Computed values

Within PET-OMat-S+D3(BJ) (machine-learned potential), In2SeTe [R3m, no. 160] (remark: without LO-TO splitting) is found to have a highest Γ-point phonon frequency of 208 1/cm.

Within PBE, RuW [P4/mmm, no. 123] (remark: without LO-TO splitting) is found to have a highest Γ-point phonon frequency of 205 1/cm.

Within PET-OMat-S (machine-learned potential), Al3CoNiPt [P4mm, no. 99] (remark: without LO-TO splitting) is found to have a highest Γ-point phonon frequency of 344 1/cm.

Co4GeSi3 [R3, no. 146] was studied in GFN1-xTB (tight binding) (remark: without LO-TO splitting), where its highest Γ-point phonon frequency equals 412 1/cm.